DFT results

tetragonal PtNiSi in I-4m2; SevenNet-0 (machine-learned potential); volume: 14.2 Å³ per atom